DFT results

compound & space group & system & experimental value & functional & result \\
\hline
MnSe$_{2}$ (manganese diselenide) & P-3m1, #164 & spin spiral, turn angle 120° & MnSe2 (P-3m1): saturation moment per atom 1.3 μB (monolayer, film, approximate, MBE-grown on GaSe-seeded GaAs) & HSE06 & total magnetic moment per atom 0.00 Bohr magnetons per atom \\
BaTiO$_{3}$ (barium metatitanate) & I4/m, #87 & - & BaTiO3 (phase not stated): electron mass 10 m_e (smallest effective mass, slightly oxygen-deficient) & PBEsol & CBM effective mass 2.10 m_0 \\
Hf$_{2}$MoGa$_{2}$ & P4/mbm, #127 & - & - & r2SCAN & D$_{calc}$ 11.25 g/cm^3; avg. NN distance r$_{NN}$ 2.588 Å; lattice parameter along the a axis 6.909 Å; lattice constant c 3.662 Å; average distance from the Hf site to its 6 nearest neighbors 2.757 Å \\
Ba$_{2}$AsTaO$_{6}$ & Fm-3m, #225 & - & - & HSE06+BSE & median energy of optical transitions 5.722 eV \\
Ca$_{2}$CrO$_{3}$I & P4/nmm, #129 & - & - & MGGAC & total magnetic moment per atom 0.43 Bohr magnetons per atom \\
Al$_{2}$TeS$_{4}$ & C2/m, #12 & - & - & LDA & ΔH$_{f}$ -0.82 eV/atom \\
Ba$_{3}$In$_{2}$P$_{4}$ & C2/c, #15 & - & - & HSE06 & theoretical E$_{g}$ 1.84 eV \\
SrFeAlSe4 & P4/nbm & at 2 GPa & - & PBEsol+SOC & theoretical E$_{g}$ 0.00 eV \\